DFT results

r2SCAN+U predicts that CaCo2F6 [P-31m] (at T = 300 K) has a third-order anharmonic force in classically sampled thermal configurations as a percent of the harmonic force of 22, a percentage contribution of four-phonon processes to the scattering of heat-carrying phonons of 9 and a tunnelling contribution as a percentage of thermal conductivity of 7.
r2SCAN meta-GGA predicts that cubic CeO2 (at T = 300 K) has a third-order anharmonic force in classically sampled thermal configurations as a percent of the harmonic force of 12, a percentage contribution of four-phonon processes to the scattering of heat-carrying phonons of 5 and a tunnelling contribution as a percentage of thermal conductivity of 4.
r2SCAN+rVV10 gives Rb2S2 [Immm] (at 300 K) a third-order anharmonic force in classically sampled thermal configurations as a percent of the harmonic force of 27, a percentage contribution of four-phonon processes to the scattering of heat-carrying phonons of 13 and a tunnelling contribution as a percentage of thermal conductivity of 4.
r2SCAN meta-GGA gives SrLaCuS3 [Pnma] (at T = 300 K) a third-order anharmonic force in classically sampled thermal configurations as a percent of the harmonic force of 20, a percentage contribution of four-phonon processes to the scattering of heat-carrying phonons of 6 and a tunnelling contribution as a percentage of thermal conductivity of 10.